DFT results

With HSE06, we obtain for CuAg (space group P4/mmm) (uniaxially strained by -2.25% along [110]) a calculated band gap of 0.00 eV.
Calculations on ordered Cs2AgAs0.5P0.5 (space group Amm2) with r2SCAN yield a volume of 36.1 Å³/atom.
With TASK, we obtain for NiCoVSi3 (space group R3m) (uniaxially strained by +2.25% along [1-100]) a median energy of the optical transitions of 2.802 eV.
With PBEsol, we obtain for Ni7Pt2Fe2 (space group C2/m) a volume of 11.5 Å³/atom.
Calculations on ordered Mg0.4Hg0.6Te (space group I-4m2) with PET-OMat-S+D3(BJ) (machine-learned potential) yield a shear modulus (Hill average) of 11.81 GPa, a Young's modulus (Hill average) of 32.11 GPa, an elastic constant C11 of 59.40 GPa, an elastic constant C12 of 22.91 GPa, an elastic constant C13 of 33.49 GPa and an elastic constant C33 of 44.21 GPa.
Calculations on Cu2Yb (space group Fd-3m) (lattice fixed to that of YbPt2) with r2SCAN-L (remark: 4f moments left out) yield a net magnetic moment of 0.01 μB/atom.
Calculations on ZnPd2RuSc4 (space group R-3m) with MACE-MPA-0 (machine-learned potential) (remark: without LO-TO splitting) yield a highest zone-center phonon frequency of 223 cm-1.
With PBEsol, we obtain for Li2HgGeS2Se2 (space group Fmm2) (+1% biaxial strain in the (001) plane) a volume of 22.6 Å³/atom.
With HISS, we obtain for AgHF2 (space group P63/mmc) (+0.8% biaxial strain in the (0001) plane) a mean electron effective mass of 0.61 m_e.
Calculations on HfSc5N5 (space group C2/m) with r2SCAN yield a calculated band gap of 0.00 eV.
With r2SCAN, we obtain for pseudobrookite TiSc2O5 (ε_biax = +0.8% in the (001) plane) a longest distance from Sc to its first shell of neighbours of 2.240 Å and a strain normal to the (001) plane of -0.525 %.
Calculations on ordered Cu2ZnSi0.5Ge0.5S4 (space group C2) (+3% strain along [010], no Poisson relaxation) with HSE06 yield a mean distance to the nearest neighbour of 2.255 Å, a shortest distance from S to its first shell of neighbours of 2.158 Å and a longest distance from S to its first shell of neighbours of 2.396 Å.
With r2SCAN, we obtain for Pt2VSnSe8 (space group P2/m) a net magnetic moment of 0.11 μB/atom.
With LDA, we obtain for Co5Ru (space group Cmmm) a net magnetic moment of 1.05 μB/atom.
Calculations on CrTi2CN2 (space group Fmm2) with PBEsol yield a net magnetic moment of 0.00 μB/atom.
With SOGGA, we obtain for Ni2ZrSi5 (space group I4/mmm) a volume of 13.3 Å³/atom.
Calculations on ordered Sc2Rh4ZnIn0.5Ga0.5 (space group I4/mmm) with PBEsol yield a density of states within about 0.4 eV of the Fermi level of 0.341 states/eV per atom.
With SG4, we obtain for NiCs2TeO6 (space group P-3m1) (P = 12 GPa) a calculated band gap of 1.46 eV.
Calculations on tetraphosphorus nonasulfide (P4S9) (space group P21/c) (uniaxially strained by +1% along [100]) with HSE06+D3(BJ) (remark: doubtful) yield a mean electron effective mass of 1.43 m_e.
With PBEsol, we obtain for ZrFeBC (space group P4/nmm) (remark: not the ground state) a volume of 10.5 Å³/atom.
With LDA, we obtain for CoMnGe (space group P63/mmc) a formation energy of -0.20 eV/atom.
Calculations on Rb2KCs3Te6 (space group Imm2) with LDA (remark: doubtful: it includes the strain energy of another functional's geometry) yield a formation energy of -0.80 eV/atom.
With HSE06, we obtain for Ru8Cr (space group I4/mmm) a formation energy of 0.29 eV/atom.
With TASK, we obtain for Li6PO5Br (space group F-43m) (ε_biax = +0.5% in the (001) plane) a calculated band gap of 8.18 eV.